## gaseous Si2HCl5, name: pentachlorodisilane
ωB97X-D3(BJ) results
zero-point energy correction: 0.524 eV
harmonic wavenumber of the lowest-frequency vibration: 24 cm^-1
highest ν_harm: 2296 cm^-1

## *CH2C(O)O + *O → *CHC(O)O + *OH on Ru(10-11)
harmonic transition-state theory on r2SCAN+rVV10//rev-vdW-DF2 results
remark: the same calculation in rev-vdW-DF2 missed its lab check on barriers
base-10 logarithm of the per-site forward rate constant in s⁻¹ at 200 °C and unit coverages: -4.0
base-10 logarithm of the per-site forward rate constant in s⁻¹ at 300 °C and unit coverages: -0.9
base-10 logarithm of the per-site forward rate constant in s⁻¹ at 400 °C and unit coverages: 1.2
log10 of the backward rate constant in site⁻¹ s⁻¹ at 300 °C and unit coverages: 4.6

## amorphous In2O3, In atom (bonded to 5 O at 2.06 to 2.22 Å) (the lower in coupling of 2 such), melt-quench model no. 3, without defects
r2SCAN results
remark: such values missed their lab check, which had only other elements; a learned potential made the glass
C_Q(¹¹⁵In): -211 MHz
EFG asymmetry parameter η: 0.26

## H-covered Si(001)-2×1, with its top two layers of Ge, reaction H* + H* → H2(g) (recombinative desorption; both atoms leave one Ge atom) with both atoms from the first of two neighbouring top atoms that aren't dimerised (GeH-H and GeH-H), 2.36 nm² surface cell
rev-vdW-DF2//r2SCAN+rVV10 results
remark: r2SCAN+rVV10 missed its lab check on barriers
activation barrier: 1.51 eV
activation energy of the reverse reaction starting from the adsorbed products: 0.71 eV